Relaxed structures from a DFT study of interstitial N at the perfect basal screw dislocation in GaN (P63mc)

They can include metastable forms and reference structures, such as a clean host or a free molecule. Learned potentials proposed many of the starting structures, and made any amorphous part.

The defect in the perfect supercell (Ga288N289, charge +1, net moment 2 μB), relaxed in r2SCAN:
577
Lattice="16.5425 -15.5511 0 16.5425 15.5511 0 0 0 12.7345" pbc="T T T"
N 17.844 -13.259 0
Ga 14.663 -12.951 0
N 14.696 -10.999 0
N 20.22 -11.036 0
Ga 12.847 -10.365 0
Ga 18.363 -10.397 0
N 12.861 -8.414 0
N 18.379 -8.44 0
N 23.895 -8.419 0
Ga 9.19 -7.782 0
Ga 14.69 -7.754 0
Ga 20.214 -7.779 0
N 9.196 -5.83 0
N 14.703 -5.811 0
N 20.216 -5.83 0
N 25.732 -5.827 0
Ga 7.359 -5.198 0
Ga 12.864 -5.179 0
Ga 18.38 -5.182 0
Ga 23.894 -5.187 0
N 7.363 -3.244 0
N 12.87 -3.229 0
N 18.381 -3.233 0
N 23.893 -3.236 0
N 29.407 -3.234 0
Ga 3.738 -2.689 0
Ga 9.202 -2.6 0
Ga 14.708 -2.592 0
Ga 20.219 -2.593 0
Ga 25.729 -2.598 0
N 3.78 -0.751 0
N 9.207 -0.647 0
N 14.71 -0.641 0
N 20.218 -0.642 0
N 25.729 -0.645 0
N 31.244 -0.638 0
Ga 1.918 -0.341 0
Ga 7.375 -0.014 0
Ga 12.874 -0.003 0
Ga 18.382 -0.002 0
Ga 23.89 -0.005 0
Ga 29.397 -0.005 0
N 2.344 1.575 0.001
N 7.377 1.944 0
N 23.887 1.947 0
N 12.873 1.95 0
N 18.38 1.951 0
N 29.384 1.95 0
Ga 3.994 2.62 0
Ga 9.217 2.587 0
Ga 14.71 2.59 0
Ga 20.217 2.588 0
Ga 25.721 2.586 0
N 9.196 4.539 0
N 14.706 4.543 0
N 20.217 4.541 0
N 25.729 4.539 0
Ga 7.363 5.182 0
Ga 12.869 5.18 0
Ga 18.38 5.179 0
Ga 23.891 5.175 0
N 12.865 7.133 0
N 18.381 7.135 0
N 23.897 7.127 0
Ga 9.193 7.772 0
Ga 14.703 7.767 0
Ga 20.22 7.766 0
N 14.701 9.722 0
N 20.224 9.724 0
Ga 12.863 10.361 0
Ga 18.384 10.352 0
N 18.393 12.324 0
Ga 14.699 12.951 0
N 15.527 -13.601 1.63
N 11.94 -11.009 1.594
N 17.426 -10.937 1.634
Ga 21.146 -10.361 1.602
Ga 15.576 -10.323 1.599
N 10.108 -8.419 1.593
N 15.61 -8.389 1.592
N 21.137 -8.419 1.591
Ga 11.942 -7.774 1.593
Ga 17.459 -7.776 1.59
Ga 22.979 -7.777 1.591
N 6.444 -5.838 1.593
N 11.95 -5.824 1.592
N 17.462 -5.826 1.59
N 22.974 -5.828 1.591
Ga 10.112 -5.189 1.592
Ga 15.624 -5.18 1.593
Ga 21.138 -5.185 1.59
Ga 26.65 -5.189 1.592
N 4.62 -3.266 1.613
N 10.116 -3.236 1.593
N 15.627 -3.231 1.592
N 21.137 -3.235 1.591
N 26.649 -3.236 1.592
Ga 6.455 -2.611 1.597
Ga 11.953 -2.593 1.592
Ga 17.464 -2.591 1.592
Ga 22.974 -2.596 1.591
Ga 28.485 -2.599 1.592
N 0.914 -0.667 1.596
N 6.465 -0.656 1.598
N 11.957 -0.641 1.592
N 17.464 -0.64 1.591
N 22.974 -0.644 1.592
N 28.485 -0.644 1.591
Ga 4.634 -0.035 1.6
Ga 10.122 -0.006 1.594
Ga 15.627 -0.001 1.592
Ga 21.136 -0.004 1.592
Ga 26.643 -0.007 1.592
Ga 32.155 -0.009 1.592
N 4.682 1.929 1.635
N 10.122 1.948 1.595
N 21.134 1.949 1.591
N 26.637 1.946 1.592
N 15.626 1.951 1.592
Ga 6.512 2.587 1.62
Ga 11.96 2.588 1.593
Ga 17.463 2.589 1.591
Ga 22.97 2.586 1.592
Ga 28.466 2.589 1.594
N 6.439 4.538 1.592
N 11.951 4.541 1.592
N 17.462 4.543 1.591
N 22.973 4.539 1.592
Ga 10.116 5.181 1.592
Ga 15.625 5.18 1.592
Ga 21.136 5.177 1.592
Ga 26.642 5.18 1.593
N 10.109 7.133 1.592
N 15.623 7.135 1.592
N 21.139 7.131 1.592
Ga 11.948 7.771 1.592
Ga 17.461 7.768 1.592
Ga 22.98 7.761 1.592
N 11.946 9.725 1.592
N 17.462 9.727 1.592
Ga 21.15 10.335 1.603
Ga 15.617 10.352 1.592
N 15.615 12.309 1.593
Ga 17.45 12.911 1.612
Ga 17.259 -12.832 1.814
N 18.368 -13.593 3.175
Ga 14.629 -12.956 3.225
N 14.686 -11.003 3.191
N 20.213 -11.008 3.181
Ga 12.845 -10.362 3.19
Ga 18.387 -10.331 3.211
N 12.862 -8.413 3.185
N 18.383 -8.396 3.19
N 23.894 -8.418 3.184
Ga 9.189 -7.781 3.185
Ga 14.695 -7.762 3.191
Ga 20.224 -7.767 3.186
N 9.196 -5.829 3.185
N 14.705 -5.816 3.186
N 20.22 -5.821 3.183
N 25.731 -5.827 3.183
Ga 7.359 -5.194 3.186
Ga 12.866 -5.181 3.185
Ga 18.381 -5.183 3.182
Ga 23.894 -5.188 3.184
N 7.365 -3.241 3.19
N 12.87 -3.231 3.184
N 18.381 -3.233 3.183
N 23.892 -3.236 3.183
N 29.405 -3.235 3.184
Ga 3.683 -2.607 3.185
Ga 9.203 -2.6 3.186
Ga 14.708 -2.591 3.184
Ga 20.219 -2.594 3.183
Ga 25.729 -2.598 3.184
N 3.677 -0.643 3.178
N 9.207 -0.647 3.187
N 14.71 -0.64 3.184
N 20.219 -0.643 3.183
N 25.729 -0.645 3.184
N 31.243 -0.644 3.184
Ga 1.84 -0.008 3.177
Ga 7.375 -0.013 3.192
Ga 12.874 -0.002 3.185
Ga 18.382 -0.002 3.183
Ga 23.89 -0.006 3.184
Ga 29.396 -0.011 3.186
N 7.388 1.941 3.207
N 23.886 1.947 3.184
N 29.363 1.943 3.197
N 12.873 1.951 3.185
N 18.38 1.951 3.183
Ga 3.682 2.595 3.178
Ga 9.219 2.588 3.194
Ga 14.71 2.589 3.184
Ga 20.216 2.588 3.183
Ga 25.72 2.586 3.185
N 9.195 4.541 3.185
N 14.706 4.543 3.184
N 20.217 4.542 3.183
N 25.728 4.539 3.184
Ga 7.361 5.183 3.188
Ga 12.869 5.18 3.184
Ga 18.379 5.178 3.184
Ga 23.89 5.177 3.185
N 12.866 7.133 3.184
N 18.379 7.133 3.184
N 23.895 7.129 3.186
Ga 9.192 7.772 3.184
Ga 14.704 7.769 3.185
Ga 20.219 7.762 3.186
N 14.702 9.724 3.186
N 20.22 9.715 3.189
Ga 18.384 10.35 3.189
Ga 12.863 10.361 3.184
N 18.387 12.307 3.191
Ga 14.697 12.951 3.188
N 15.616 -13.598 4.777
Ga 17.455 -12.959 4.8
N 11.936 -11.01 4.779
N 17.456 -11.008 4.779
Ga 15.614 -10.361 4.779
Ga 21.143 -10.369 4.778
N 10.107 -8.418 4.777
N 15.623 -8.412 4.775
N 21.137 -8.419 4.775
Ga 11.942 -7.775 4.778
Ga 17.458 -7.763 4.78
Ga 22.977 -7.778 4.776
N 6.435 -5.829 4.776
N 11.95 -5.824 4.776
N 17.461 -5.817 4.777
N 22.975 -5.827 4.775
Ga 10.112 -5.188 4.777
Ga 15.624 -5.177 4.777
Ga 21.139 -5.183 4.776
Ga 26.649 -5.189 4.776
N 4.599 -3.236 4.777
N 10.117 -3.236 4.778
N 15.626 -3.229 4.776
N 21.137 -3.233 4.775
N 26.648 -3.237 4.776
Ga 6.44 -2.601 4.776
Ga 11.954 -2.594 4.777
Ga 17.464 -2.591 4.775
Ga 22.974 -2.596 4.775
Ga 28.484 -2.6 4.777
N 0.92 -0.638 4.77
N 6.436 -0.645 4.775
N 11.957 -0.642 4.777
N 17.465 -0.64 4.775
N 22.973 -0.644 4.775
N 28.484 -0.646 4.778
Ga 4.601 -0.007 4.775
Ga 10.122 -0.006 4.779
Ga 15.629 -0.001 4.775
Ga 21.136 -0.004 4.775
Ga 26.643 -0.008 4.777
Ga 32.161 -0.006 4.776
N 4.592 1.949 4.77
N 10.124 1.947 4.783
N 21.132 1.948 4.775
N 26.631 1.945 4.78
N 15.627 1.951 4.775
Ga 6.44 2.585 4.778
Ga 11.96 2.589 4.779
Ga 17.464 2.589 4.775
Ga 22.968 2.586 4.775
Ga 28.458 2.589 4.787
N 6.433 4.538 4.774
N 11.951 4.542 4.776
N 17.462 4.542 4.775
N 22.972 4.539 4.775
Ga 10.115 5.181 4.777
Ga 15.625 5.18 4.776
Ga 21.135 5.177 4.776
Ga 26.64 5.181 4.777
N 10.109 7.133 4.776
N 15.623 7.134 4.776
N 21.138 7.13 4.777
Ga 11.947 7.771 4.776
Ga 17.461 7.768 4.777
Ga 22.975 7.768 4.776
N 11.945 9.725 4.776
N 17.46 9.723 4.777
Ga 15.623 10.361 4.776
Ga 21.141 10.358 4.777
N 15.624 12.318 4.775
Ga 17.461 12.953 4.778
N 18.385 -13.607 6.367
Ga 14.689 -12.96 6.367
N 14.697 -11.008 6.367
N 20.216 -11.01 6.367
Ga 12.856 -10.367 6.367
Ga 18.38 -10.362 6.367
N 12.865 -8.416 6.367
N 18.379 -8.414 6.367
N 23.894 -8.421 6.367
Ga 9.187 -7.779 6.367
Ga 14.7 -7.772 6.367
Ga 20.219 -7.775 6.367
N 9.192 -5.827 6.367
N 14.706 -5.823 6.367
N 20.219 -5.825 6.367
N 25.731 -5.828 6.367
Ga 7.355 -5.191 6.367
Ga 12.868 -5.184 6.367
Ga 18.383 -5.178 6.367
Ga 23.894 -5.188 6.367
N 7.357 -3.236 6.367
N 12.873 -3.233 6.367
N 18.382 -3.23 6.367
N 23.892 -3.236 6.367
N 29.408 -3.236 6.367
Ga 3.681 -2.6 6.367
Ga 9.197 -2.598 6.367
Ga 14.709 -2.59 6.367
Ga 20.22 -2.592 6.367
Ga 25.728 -2.599 6.367
N 3.679 -0.643 6.367
N 9.195 -0.644 6.367
N 14.711 -0.639 6.367
N 20.219 -0.641 6.367
N 25.727 -0.647 6.367
N 31.245 -0.642 6.367
Ga 1.841 -0.013 6.367
Ga 7.359 -0.008 6.367
Ga 12.876 -0.002 6.367
Ga 18.382 -0.002 6.367
Ga 23.888 -0.006 6.367
Ga 29.401 -0.007 6.367
N 7.354 1.946 6.367
N 23.881 1.946 6.367
N 29.398 1.949 6.367
N 12.877 1.95 6.367
N 18.38 1.95 6.367
Ga 3.683 2.589 6.367
Ga 9.198 2.587 6.367
Ga 14.713 2.59 6.367
Ga 20.216 2.587 6.367
Ga 25.712 2.587 6.367
N 9.191 4.539 6.367
N 14.707 4.543 6.367
N 20.217 4.54 6.367
N 25.724 4.54 6.367
Ga 7.356 5.179 6.367
Ga 12.87 5.181 6.367
Ga 18.38 5.178 6.367
Ga 23.887 5.179 6.367
N 12.866 7.134 6.367
N 18.381 7.133 6.367
N 23.893 7.132 6.367
Ga 9.191 7.771 6.367
Ga 14.704 7.771 6.367
Ga 20.218 7.769 6.367
N 14.703 9.726 6.367
N 20.219 9.725 6.367
Ga 12.864 10.361 6.367
Ga 18.381 10.361 6.367
N 18.382 12.319 6.367
Ga 14.701 12.953 6.367
Ga 17.455 -12.959 7.934
Ga 28.458 2.589 7.948
N 15.616 -13.598 7.957
N 11.936 -11.01 7.955
N 17.457 -11.008 7.955
Ga 15.614 -10.361 7.955
Ga 21.143 -10.369 7.957
N 10.107 -8.418 7.958
N 15.623 -8.412 7.959
N 21.137 -8.419 7.959
Ga 11.942 -7.775 7.957
Ga 17.458 -7.763 7.954
Ga 22.977 -7.778 7.958
N 6.435 -5.829 7.958
N 11.95 -5.824 7.958
N 17.461 -5.817 7.958
N 22.975 -5.827 7.959
Ga 10.112 -5.188 7.957
Ga 15.624 -5.177 7.957
Ga 21.139 -5.183 7.958
Ga 26.649 -5.189 7.959
N 4.599 -3.236 7.957
N 10.117 -3.236 7.956
N 15.626 -3.229 7.958
N 21.137 -3.233 7.959
N 26.648 -3.237 7.959
Ga 6.44 -2.601 7.958
Ga 11.954 -2.594 7.957
Ga 17.464 -2.591 7.959
Ga 22.974 -2.596 7.959
Ga 28.484 -2.6 7.957
N 0.92 -0.638 7.964
N 6.436 -0.645 7.959
N 11.957 -0.642 7.957
N 17.465 -0.64 7.959
N 22.973 -0.644 7.959
N 28.484 -0.646 7.957
Ga 4.601 -0.007 7.959
Ga 10.122 -0.006 7.955
Ga 15.629 -0.001 7.959
Ga 21.136 -0.004 7.96
Ga 26.643 -0.008 7.958
Ga 32.161 -0.006 7.959
N 4.592 1.949 7.964
N 10.124 1.947 7.951
N 21.132 1.948 7.96
N 26.631 1.945 7.954
N 15.627 1.951 7.959
Ga 6.44 2.585 7.957
Ga 11.96 2.589 7.955
Ga 17.464 2.589 7.959
Ga 22.968 2.586 7.96
N 6.433 4.538 7.96
N 11.951 4.542 7.958
N 17.462 4.542 7.959
N 22.972 4.539 7.959
Ga 10.115 5.181 7.957
Ga 15.625 5.18 7.959
Ga 21.135 5.177 7.958
Ga 26.64 5.181 7.957
N 10.109 7.133 7.958
N 15.623 7.134 7.958
N 21.138 7.13 7.957
Ga 11.947 7.771 7.959
Ga 17.461 7.768 7.958
Ga 22.975 7.768 7.958
N 11.945 9.725 7.959
N 17.46 9.723 7.957
Ga 15.622 10.361 7.958
Ga 21.141 10.358 7.957
N 15.624 12.318 7.959
Ga 17.461 12.953 7.957
Ga 14.629 -12.956 9.509
N 14.686 -11.003 9.543
Ga 12.845 -10.362 9.545
Ga 18.387 -10.331 9.524
N 12.862 -8.413 9.549
N 18.383 -8.396 9.544
Ga 9.189 -7.781 9.55
Ga 14.695 -7.762 9.543
Ga 20.224 -7.767 9.548
N 9.196 -5.829 9.549
N 14.705 -5.816 9.548
Ga 7.359 -5.194 9.548
Ga 12.866 -5.181 9.55
N 7.365 -3.241 9.544
Ga 3.683 -2.607 9.549
Ga 9.203 -2.6 9.548
N 9.207 -0.647 9.547
Ga 7.375 -0.013 9.542
Ga 12.874 -0.002 9.549
Ga 29.396 -0.011 9.548
N 7.388 1.941 9.527
N 29.363 1.943 9.537
N 12.873 1.951 9.549
Ga 9.219 2.588 9.54
Ga 25.72 2.586 9.55
N 9.195 4.541 9.55
N 25.728 4.539 9.55
Ga 7.361 5.183 9.546
Ga 23.89 5.176 9.55
N 23.895 7.129 9.548
Ga 14.704 7.769 9.549
Ga 20.219 7.762 9.548
N 14.702 9.724 9.549
N 20.22 9.715 9.545
Ga 18.384 10.35 9.546
N 18.387 12.307 9.543
Ga 14.697 12.951 9.547
N 18.369 -13.593 9.559
N 20.213 -11.008 9.553
N 23.894 -8.418 9.55
N 20.22 -5.821 9.551
N 25.731 -5.827 9.551
Ga 18.381 -5.183 9.552
Ga 23.894 -5.188 9.551
N 12.87 -3.231 9.55
N 18.381 -3.233 9.551
N 23.892 -3.236 9.551
N 29.405 -3.235 9.55
Ga 14.708 -2.591 9.55
Ga 20.219 -2.594 9.551
Ga 25.729 -2.598 9.551
N 3.677 -0.644 9.556
N 14.71 -0.64 9.55
N 20.219 -0.643 9.551
N 25.729 -0.645 9.551
N 31.243 -0.644 9.55
Ga 1.84 -0.008 9.557
Ga 18.382 -0.002 9.551
Ga 23.89 -0.006 9.551
N 23.886 1.947 9.551
N 18.38 1.951 9.551
Ga 3.682 2.595 9.556
Ga 14.71 2.589 9.55
Ga 20.216 2.588 9.551
N 14.706 4.543 9.55
N 20.217 4.542 9.551
Ga 12.869 5.18 9.55
Ga 18.379 5.178 9.551
N 12.866 7.134 9.551
N 18.379 7.133 9.55
Ga 9.192 7.772 9.55
Ga 12.863 10.361 9.55
Ga 17.259 -12.832 10.921
N 15.527 -13.601 11.104
N 11.94 -11.01 11.14
N 17.426 -10.938 11.101
Ga 21.146 -10.361 11.132
Ga 15.576 -10.323 11.135
N 10.108 -8.419 11.142
N 15.61 -8.389 11.142
N 21.137 -8.419 11.143
Ga 11.942 -7.774 11.141
Ga 17.459 -7.776 11.144
Ga 22.979 -7.777 11.143
N 6.444 -5.838 11.141
N 11.95 -5.824 11.142
N 17.462 -5.826 11.144
N 22.974 -5.828 11.143
Ga 10.112 -5.189 11.142
Ga 15.624 -5.18 11.141
Ga 21.138 -5.185 11.144
Ga 26.65 -5.189 11.142
N 4.62 -3.266 11.121
N 10.116 -3.236 11.142
N 15.627 -3.231 11.142
N 21.137 -3.235 11.143
N 26.649 -3.236 11.143
Ga 6.455 -2.611 11.137
Ga 11.953 -2.593 11.142
Ga 17.464 -2.591 11.143
Ga 22.974 -2.596 11.143
Ga 28.485 -2.599 11.142
N 0.914 -0.667 11.138
N 6.465 -0.656 11.136
N 11.957 -0.641 11.142
N 17.464 -0.64 11.143
N 22.974 -0.644 11.143
N 28.485 -0.644 11.143
Ga 4.634 -0.035 11.134
Ga 10.122 -0.006 11.14
Ga 15.627 -0.001 11.143
Ga 21.136 -0.004 11.143
Ga 26.643 -0.007 11.142
Ga 32.155 -0.009 11.142
N 4.682 1.929 11.099
N 10.122 1.948 11.139
N 21.134 1.949 11.143
N 26.637 1.946 11.142
N 15.626 1.951 11.143
Ga 6.512 2.587 11.114
Ga 11.96 2.588 11.141
Ga 17.463 2.589 11.143
Ga 22.97 2.586 11.142
Ga 28.466 2.589 11.14
N 6.439 4.538 11.142
N 11.951 4.541 11.142
N 17.462 4.543 11.143
N 22.973 4.539 11.142
Ga 10.116 5.181 11.142
Ga 15.625 5.18 11.142
Ga 21.136 5.177 11.143
Ga 26.642 5.18 11.142
N 10.109 7.133 11.142
N 15.623 7.135 11.142
N 21.139 7.131 11.142
Ga 11.948 7.771 11.142
Ga 17.461 7.768 11.142
Ga 22.98 7.761 11.142
N 11.946 9.725 11.143
N 17.462 9.727 11.142
Ga 21.15 10.335 11.131
Ga 15.617 10.352 11.142
N 15.615 12.309 11.142
Ga 17.45 12.911 11.122
